Simulation summary

crystal; system; theory; remark; result
threefold-coordinated Ge atom bonded to two Ge and one O, close to the GeO2/Ge(001) interface; 0.9 Å into the Ge from interface 1, total charge 0, reaction: Ge-H + H′2 → Ge-H′ + HH′; r2SCAN+rVV10; "one path at one site in one model; an end point may not be fully relaxed; more than one step, with one saddle converged; not checked against measurements"; E_TS − E_IS 2.46 eV
Ge dangling bond backed by two Ge atoms and one Si atom near the interface of SiO2 on Si0.25Ge0.75(001) at its own lattice constant; 0.5 Å into the Si0.25Ge0.75 from interface 2, total charge +1, reaction: Ge-H + H on an anion → bare Ge + H2; r2SCAN meta-GGA; "one path at one site in one model; the same calculation in HSE06 missed its lab check"; "E_TS − E_IS 0.35 eV; activation energy of the reverse reaction 0.35 eV; reaction energy ΔE_r (E_FS − E_IS) 0.01 eV"
a Si dangling bond (backed by two Ge and one O) near the interface of HfO2/SiO2 on Si0.75Ge0.25(001) strained to Si; 0.4 Å into the Si0.75Ge0.25 from interface 4, the lower (001) face of Si0.75Ge0.25 against SiO2, total charge 0, reaction: Si-F + H2O → Si-OH + HF; HISS; "one path at one site in one model; the molecule starts bonded to another atom; not checked against measurements"; "E_TS − E_IS 2.63 eV; reaction energy ΔE_r (E_FS − E_IS) 2.21 eV"
a Si dangling bond (backed by two Si and one O) near the interface of Al2O3 on Si(001); 0.6 Å into the Si from interface 1, the upper (001) face of Si against Al2O3, total charge 0, reaction: Si• + HF → Si-F + H; r2SCAN+rVV10; "one path at one site in one model; a route with other bond changes is lower; the released atom ends up bonded, not free; not checked against measurements"; "E_TS − E_IS 1.53 eV; activation energy of the reverse reaction 1.76 eV"
vacant O site near the boundary between non-crystalline HfO2 and non-crystalline InGa3Zn2O8; 6.3 Å into the amorphous InGa3Zn2O8 from interface 1, total charge +2, reaction: H in the O vacancy + H on a nearby anion → the vacancy + H2; HSE06 hybrid DFT; "one path at one site in one model; the H2 is bound to the site; a doubtful saddle; an unconfirmed saddle; not checked against measurements"; E_TS − E_IS 1.24 eV
vacant O site near the boundary between non-crystalline HfO2 and non-crystalline In3GaZn2O8; 2.0 Å into the amorphous In3GaZn2O8 from interface 2, total charge +1, reaction: H in the O vacancy → the vacancy + H on a nearby anion; r2SCAN meta-GGA; "one path at one site in one model; may include a change elsewhere in the stack; an end point may not be fully relaxed; not checked against measurements"; "E_TS − E_IS 1.36 eV; activation energy of the reverse reaction 1.20 eV; reaction energy ΔE_r (E_FS − E_IS) 0.16 eV"
three-Ga-backed N dangling-bond trap near Si3N4 on polar-face GaN; 0.8 Å into the GaN from interface 2, the N face, (000-1), of GaN against Si3N4, total charge 0, reaction: N-H → bare N + H on a nearby anion; RPBE; "one path at one site in one model; not checked against measurements"; "E_TS − E_IS 0.54 eV; activation energy of the reverse reaction 0.43 eV; reaction energy ΔE_r (E_FS − E_IS) 0.11 eV"
N3≡Ga• dangling bond near the SiO2/Al0.25Ga0.75N polar-face interfaces; 0.6 Å into the Al0.25Ga0.75N from interface 1, the metal face, (0001), of Al0.25Ga0.75N against SiO2, total charge 0, reaction: among the atoms of Ga• + HF, a step that breaks O-H and forms O-H; r2SCAN meta-GGA; "one path at one site in one model; a more direct path may be much lower; more than one step, with one saddle converged; the reactants have a lower arrangement; not checked against measurements"; E_TS − E_IS 1.01 eV